First-principles data

C9H6EuN3O7 (space group P-1); r2SCAN+rVV10; average Bader volume per Eu atom 15.1 Å^3; average Bader volume per C atom 7.8 Å^3; average Bader volume per O atom 16.3 Å^3; average Bader volume per N atom 13.9 Å^3; average Bader volume per H atom 4.0 Å^3
MnP2S8 (space group P-1); r2SCAN+rVV10; average Bader volume per Mn atom 9.3 Å^3; average Bader volume per P atom 10.1 Å^3; average Bader volume per S atom 26.6 Å^3